Calculated properties

According to PBEsol ΔSCF on r2SCAN+rVV10 geometries, a Cl atom (bonded to Si and Co of the surface) of reacted PCl3 (split into P (on Co and Si), 2 × Cl (on Si) and Cl (on Co and Si)) on Si-terminated bare CoSi<sub>2</sub>(111) surface (outermost trilayer Si-Co-Si) (adsorbed at a surface density of 0.91 × 10¹⁴ per cm²) (remark: not checked against measurements; other products may be lower) has a Cl 2p3/2 BE shift (after adding the work function of the surface without adsorbates, reference: Cl attached to P in PCl<sub>3</sub> vapor) of -1.98 eV.
According to PBEsol ΔSCF on r2SCAN+rVV10 geometries, a Cl atom (bonded to Si of the surface) of reacted TaCl5 (split into Cl4Ta (on Si) and Cl (on Si)) on bare Si(100), with buckled dimers (p(2×2)) (coverage 0.85 per nm²) (remark: not checked against measurements; other products may be lower) has a Cl 2p3/2 core-level shift vs. the mean of the 5 Cl atoms bonded to Ta in gas-phase TaCl<sub>5</sub> of -2.06 eV.
According to PBEsol ΔSCF on r2SCAN+rVV10 geometries, a Cl atom (in Cl3Si; bonded to Si, and to Ga of the surface) of reacted SiCl4 (split into Cl3Si (on Ga and N) and Cl (on Ga)) on pristine GaN(10-10) (adsorbed at a surface density of 1.01 × 10¹⁴ per cm²) (remark: not checked against measurements; other products may be lower) has a Cl 2p3/2 binding energy shift relative to Cl bonded to Si in gas-phase SiCl<sub>4</sub> of -1.31 eV.
At the RPBE ΔSCF on r2SCAN+rVV10 geometries level, a Cl atom (bonded to Mo, and to Pt of the surface; Cl-Mo 2.37 Å, Cl-surface Pt 2.53 Å) of intact adsorbed MoO2Cl2 on clean (111) surface of platinum (adsorbed at a surface density of 0.94 × 10¹⁴ per cm²) (remark: not checked against measurements; partly dissociated, with a bond stretched by over 18%) shows a Cl 2p3/2 BE shift (after adding the work function of the surface without adsorbates, reference: Cl attached to Mo in MoO<sub>2</sub>Cl<sub>2</sub> vapor) of -2.68 eV.
According to PBEsol ΔSCF on r2SCAN+rVV10 geometries, a Cl atom (bonded to Al of the surface; accepting 2 H bonds from O) of reacted SiCl4 (split into Cl3Si (on O) and Cl (on Al)) on OH-terminated α-Al<sub>2</sub>O<sub>3</sub>(1-102) with terminal and bridging OH densities of 4.1 and 4.1 nm⁻², respectively (adsorbed at a surface density of 0.82 × 10¹⁴ per cm²) (remark: not checked against measurements; other products may be lower) has a Cl 2p3/2 binding energy shift relative to Cl bonded to Si in gas-phase SiCl<sub>4</sub> of -2.76 eV.
According to RPBE ΔSCF on r2SCAN+rVV10 geometries, a Cl atom (bonded to Si; one of 2 alike) of intact adsorbed Si2Cl6 on clean (110) surface of tungsten (adsorbed at a surface density of 0.88 × 10¹⁴ per cm²) (remark: not checked against measurements; at best metastable, as a reacted form is lower; a charge-transfer final state, so the main line may lie higher) has a Cl 2p3/2 BE shift (after adding the work function of the surface without adsorbates, reference: Cl attached to Si in Si<sub>2</sub>Cl<sub>6</sub> vapor) of -1.16 eV.
According to PBEsol ΔSCF on r2SCAN+rVV10 geometries, a Cl atom (in AlCl2; bonded to Al, and to Hf of the surface) of reacted AlCl3 (split into AlCl2 (on Hf and O) and Cl (on Hf)) on clean monoclinic HfO<sub>2</sub>(001) surface (adsorbed at a surface density of 0.95 × 10¹⁴ per cm²) (remark: not checked against measurements; the surface is metastable, as it has a lower form; other products may be lower) has a Cl 2p3/2 binding energy shift relative to Cl bonded to Al in gas-phase AlCl<sub>3</sub> of -1.98 eV.
According to HSE06 ΔSCF on r2SCAN+rVV10 geometries, a Cl atom (bonded to 2 Al of the surface) of reacted TaCl5 (split into Cl4Ta (on Al and N) and Cl (on Al)) on pristine AlN(10-10) (adsorbed at a surface density of 1.08 × 10¹⁴ per cm²) (remark: not checked against measurements; other products may be lower) has a Cl 2p3/2 core-level shift vs. the mean of the 5 Cl atoms bonded to Ta in gas-phase TaCl<sub>5</sub> of -2.50 eV.